1. bismuth orthophosphate(100) (space group Cmcm), 7.0 Å slab: HSE06 surface energy 0.32 J/m2
2. Ir₂MnV (space group P4/mmm), neutral iridium-on-vanadium antisite defect, 32-atom supercell, referenced to the pure elements: SevenNet-l3i5 (machine-learned potential) formation energy 1.07 eV
3. Cd₆HgMgS₄Se₄ (space group Pm): M06-HF calculated band gap 6.38 eV
4. V₂Te₃ (space group R3̄c), neutral vanadium self-interstitial, periodic cell with 30 atoms: SCAN+rVV10 density of states within about 0.4 eV of the Fermi level 0.635 states/eV per atom, spin polarisation near the Fermi level 4.27 %, net spin moment of the cell 2.056 μB, largest spin moment on one atom 2.361 μB